DFT results

formula, symmetry, case, measured, functional, remark, ε(0)
monoclinic Ca6STeSe4, C2/m, -, -, PBEsol, -, 13
trigonal Cs2PbF6, P-3m1, under 6 GPa, -, r2SCAN, -, 6
cubic Cs2HfBr6, -, -, -, r2SCAN, -, 6
trigonal NaInTe2, P-3m1, -, -, PBEsol, doubtful, 21
cubic NaBaAs, F-43m, -, -, PBEsol, doubtful, 11
KBiO2, C2/c, "+3% biaxial strain in the (010) plane, other dimensions held", -, PBEsol, -, 17
alpha-V2O5, -, "+2.25% shear, axes [010] and [100]", unstrained V2O5 (Pmmn): static permittivity = 14, r2SCAN, -, 17
NaYIn2Cl6, R3, -, -, PBEsol, -, 15
trigonal Lu2SSeH2, P-3m1, -, -, r2SCAN, -, 16
hexagonal LiY2C3O9F, P-6m2, -, -, r2SCAN, -, 14
monoclinic SrGaH5, P21, constrained to the BaGaH5 lattice, -, PBEsol, -, 16
Ag2PbO2, C2/c, "+2.4% biaxial strain in the (010) plane, other dimensions held", -, r2SCAN, -, 13
hexagonal Ga2S3, P61, +1% (0001) biaxial strain, "unstrained Ga2S3 (γ, F-43m): static permittivity = 7.5 (298 K, infrared reflectivity)", PBEsol, -, 10
GaPSSe3, P1, +1% biaxial strain in the (001) plane, -, r2SCAN, -, 9
anticotunnite Li2O, -, -1.2% (001) biaxial strain, "unstrained Li2O (Fm-3m): static permittivity = 6 (at 7-15 GHz, before irradiation, microwave cavity perturbation)", PBEsol, -, 13
tetragonal LiAgGa2Se4, I-42m, -, -, r2SCAN, doubtful, 9
RbAgC2, P4/mmm, -, -, PBEsol, -, 6
Mg2CdP2, P3m1, -, -, PBEsol, doubtful, 27
Ir4SbAs3Se4, R3, -, -, r2SCAN, -, 19
monoclinic Mg2BeHgZn2Te6, C2, "+6.75% shear, axes [100] and [010]", -, PBEsol, doubtful, 12
monoclinic YAsS2, Cm, -, -, PBEsol, doubtful, 15
CsRbTeSe, P3m1, -, -, PBEsol, doubtful, 7
tetragonal BaMgAsBr, P4/nmm, -, -, PBEsol, -, 17
monoclinic CsBeAs, C2/m, -, -, r2SCAN, -, 9
hexagonal CsScTe2, P63/mmc, -, -, LDA, doubtful, 16
orthorhombic SnS2, Pna21, -, "SnS2 (P-3m1): static permittivity = 17.8 (in the basal plane, infrared reflectivity)", PBEsol, -, 10
GaAl4N5, R3m, -, -, PBEsol, -, 9
Na2PbCl4, Cmmm, -, -, PBEsol, -, 9
MgIn2S4, I-4, -, -, r2SCAN, -, 8
monoclinic SrPdO3, C2/m, -, -, r2SCAN, -, 16
wurtz-stannite Cu2CdSiS4, -, under uniaxial strain of -1.5% in the [010] direction, -, PBEsol, doubtful, 10
monoclinic Sr2HfPtO6, C2/m, "biaxially strained by +3% in the (001) plane, cell otherwise fixed", -, PBEsol, -, 27